Simulation summary

Mo3Si (space group Pm-3n), dissolved Cd, rich limits set by the pure elements or spontaneous vacancies, ignoring other compounds
functional: RPBE on r2SCAN geometries
remark: not checked against measurements; this route is in doubt
activation energy for interstitial diffusion at equilibrium under Mo-rich conditions, referenced to the most stable site: 8.39 eV
activation energy for interstitial diffusion at equilibrium under Si-rich conditions, referenced to the most stable site: 7.17 eV